Simulation summary

DFT-LDA run on AlC₂Hf₇N₂ (Pmm2), (001) biaxial strain, ε = +1.5% finished: near-Fermi-level density of states (DOS, window half-width ≈ 0.4 eV) = 0.506 states/eV per atom
HSE run on NbSe₃Te₅Ti₃ (P3m1) finished: near-Fermi-level density of states (DOS, window half-width ≈ 0.4 eV) = 0.228 states/eV per atom
HSE run on RhSn₄ (P3₁21), (11-20) biaxial strain, ε = +1% finished: near-Fermi-level density of states (DOS, window half-width ≈ 0.4 eV) = 0.251 states/eV per atom, strain energy E_s = 2.120 meV atom⁻¹, ⟨σ_∥⟩ (tension positive) = 1.464 GPa
r²SCAN run on NbRu5CoAl5 (I-4m2), at 6 GPa finished: near-Fermi-level density of states (DOS, window half-width ≈ 0.4 eV) = 0.510 states/eV per atom